DFT results

[HSE06] an O vacancy with added S near the interface of amorphous SiO2 on amorphous InGaZnO4, 6.4 Å into the amorphous InGaZnO4 from interface 1 (remark: one site in one model; a nearby site is lower; a lower state of another sort isn't counted; a lower structure may be missing; the passivant doesn't stay bonded at the defect; includes a wider rearrangement of the stack; an unsure charge correction; not checked against measurements): binding energy with respect to atomic S (positive = exothermic binding) at EF = EV of amorphous InGaZnO4 = 10.90 eV, binding energy Eb referenced to an isolated S atom, positive for a bound state, for the Fermi level at the middle of the amorphous InGaZnO4 band gap = 5.66 eV